First-principles data

At the HISS level, SrCuIn (space group C2/m) (on the lattice of SrAgIn) shows a theoretical band gap of 0.00 eV.

At the HSE level, Cs2Zn2SnTe4 (space group C2/m) shows a theoretical band gap of 1.01 eV.